Computed values

Formula, Space group, Method, Remark, m_e* [m₀]
Ba₄Li₃AgAs₄, Imm2, DFT (LDA), doubtful, 0.36
KLiS, P-6m2, BLYP, -, 0.35
Sr₂CdAsSb, Cmc2₁, DFT-r2SCAN, -, 0.13
Ag₄TiTe₃S, Cm, DFT-PBEsol, doubtful, 0.83
Zr₂TiS₃H₃I₃, Cm, r2SCAN+D3(BJ)-ATM, -, 1.24
Zn₃CdAs₄P₄, P1, r2SCAN+rVV10, -, 0.24
Zn₂HfTiN₄, P2/m, DFT-PBEsol, -, 0.70
TlHI₂, C2/c, rVV10, doubtful, 0.40